First-principles data

scandium-doped wurtzite AlN (41.7% of cation sites) (0 GPa, one Al28Sc20N48 quasirandom supercell, spatially uniform +P to −P switching through P6_3/mmc) was studied in r²SCAN+rVV10 (remark: this method missed its lab check; probably an upper bound; real films switch at far lower fields), where its intrinsic Ec from the steepest slope of the path (forward) equals 7.6 MV/cm and its homogeneous-switching coercive field from the path's steepest slope, backward equals 7.8 MV/cm.
An O atom (bonded to 4 In; 3.76 Å from the defect) at an O vacancy holding one H (charge +1; as H on metal; the missing O was bonded to 1 In and 2 Zn; nearest metals In at 1.8 Å, Zn at 2.1 Å, Zn at 2.7 Å, In at 3.6 Å and In at 3.6 Å) in a-In-Zn-O (cation ratio In:Zn = 5:1) was studied in HSE06 on r²SCAN geometries (remark: such values missed their lab check; a learned potential made the glass), where its ¹⁷O NMR quadrupolar coupling parameter C_Q equals -2.23 MHz.
The reaction Mg(CH3)* + F* → Mg vacancy + MgF(CH3)(g) at a top Mg atom (originally bonded to 5 F) on MgF2(110) surface (periodic surface cell, 1.58 nm² in area) was studied in HSE06-D3(BJ)//r²SCAN+rVV10 (remark: not checked against measurements; a state may be metastable), where its E_des(etch product) equals 4.45 eV.
t-Hf0.5Zr0.5O2:Er (P42/nmc) with 6.25% Er on the cation sublattice and 1.56% charge-compensating V_O on the O sublattice (zero pressure, one Hf15Zr15Er2O63 SQS) was studied in r²SCAN+rVV10 (remark: this method missed its lab check), where its E − E_Pca2_1 equals 19.8 meV per formula unit.